Compound & Case & Method & Remark & Result \\
\hline
amorphous In-Ga-Zn oxide (In:Ga:Zn = 2:1:2) & metal with a share of the trapped electrons at interstitial H (charge -1; with two electrons trapped on metals) & HSE06 ΔSCF on r2SCAN geometries & not checked against measurements; a learned potential made the glass; some sites may ionize in a larger cell; most sites include a lasting rearrangement of the glass; most sites are probably less stable than at charge +1 & scatter (1σ) of the core-level Ga 2p binding-energy shift (over 4 sites where that is Ga) 0.30 eV \\
amorphous In-Ga-O with In:Ga = 2:1 & metal atom (of those within 4 Å) whose 1s level changes most at an O vacancy (charge +2) & r2SCAN ΔSCF & not checked against measurements; a learned potential made the glass; some sites aren't minima in HSE06; some sites include a lasting rearrangement of the glass & scatter (1σ) of the core-level Ga 2p binding-energy shift (over 14 sites where that is Ga) 0.26 eV \\